transition-state theory on optB88-vdW//r2SCAN+rVV10 (no better than guessing on published processes) run on bare W(110) against amorphous Si3N4 having 4.3 NH2 and 4.3 NH sites per nm², initial uptake of MoCl5 after the inhibitor HCOOH (100 Pa; a layer with a one-molecule gap in each cell wherever it stays), precursor partial pressure 10 Pa (remark: r2SCAN+rVV10 missed its lab check on sticking probabilities; first steps on ideal surfaces, not a film's selectivity; one patch of a glass that a learned potential made; the limits are for a further step that takes 1 s or no time; the slab has a lower form; this approach missed its lab check on selectivity; uptake on Si3N4 may be too low) finished: lower limit of log10 of the uptake-rate ratio W(110)/Si3N4 at 250 °C = 0.5, upper limit of the log10 uptake-rate ratio W(110)/Si3N4 at 250 °C = 4.0